{"compound": "Ru₂Ge₃", "space_group": "P-4c2", "system": "+3% biaxial strain in the (001) plane, other dimensions held", "method": "PET-OMat-S (machine-learned potential)", "lowest zone-center optical phonon frequency (negative if imaginary) [cm^-1]": -32.52}